Calculated properties

| Compound | Space group | Functional | Maximum zone-center phonon frequency without the nonanalytic correction [cm⁻¹] | Phonon frequency ω of the strongest Raman-active mode with 120 < ω < 400 cm⁻¹ [cm⁻¹] | Raman scattering efficiency of the strongest peak in the 120–400 cm⁻¹ range [10⁻⁹ per cm and steradian] | Total Raman efficiency S$_{tot}$ in the 120–400 cm⁻¹ window without LO lines [10⁻⁹ per cm and steradian] | Area of the most intense Raman band in the 120–400 cm⁻¹ range as a percentage of the full-spectrum area [%] |
|---|---|---|---|---|---|---|---|
| sodium gallium bromide (NaGaBr$_3$) | No. 148 | r2SCAN | 315 | 164 | 378.5 | 442.3 | 41 |
| ThTiO4 | I41/a | r2SCAN+rVV10 | 758 | 319 | 265.8 | 834.8 | 21 |